Compound  Case  Theory  Remark  Core-level C 1s binding-energy shift (relative to C bonded to 3 H and C in gaseous AlMe2(OiPr)) [eV]  Initial-state part of the C 1s shift (relative to C bonded to 3 H and C in gaseous AlMe2(OiPr)) [eV]  Final-state (screening) part of the C 1s shift (relative to C bonded to 3 H and C in gaseous AlMe2(OiPr)) [eV]
low-cristobalite SiO$_{2}$ (101) facet terminated by single silanols at 4.9/nm²  C atom (bonded to 3 H and C; one of 2 alike) of intact adsorbed AlMe2(OiPr), coverage 0.61 per nm²  r2SCAN ΔSCF on r2SCAN+rVV10 geometries  not checked against measurements  -0.25  0.31  -0.56